Calculated properties

formula  symmetry  system  theory  remark  highest phonon wavenumber at q = 0 (without LO–TO splitting) [1/cm]
In<sub>5</sub>Ga<sub>2</sub>P<sub>5</sub>As<sub>2</sub>  R3m, no. 160  pressurized to 3 GPa  GGA-PBEsol  without LO-TO splitting  377
ZnGeO<sub>3</sub> ilmenite  -  under biaxial strain of +2.4% in the (0001) plane, other dimensions fixed  GGA-PBEsol  without LO-TO splitting  638
MgCdHgZnSe<sub>4</sub>  Pm, no. 6  -  HSE  without LO-TO splitting  281
MgZn<sub>3</sub>S<sub>2</sub>Te<sub>2</sub>  Amm2, no. 38  -  GGA-PBEsol  without LO-TO splitting  333
NaCuGaBO<sub>4</sub>  I-4, no. 82  lattice parameters set to CuAgGaBO<sub>4</sub> values  MACE-MPA-0 (machine-learned potential)  without LO-TO splitting  808
SrPt<sub>2</sub>Hg<sub>3</sub>  P6/mmm, no. 191  +1.12% shear deformation between [0001] and [11-20]  GGA-PBEsol  without LO-TO splitting  174
MnCoNiTl  F-43m, no. 216  lattice parameters set to MnCoNiSn values  PET-OMat-S (machine-learned potential)  without LO-TO splitting  226
FeB  P-6m2, no. 187  -  optB88-vdW  without LO-TO splitting  613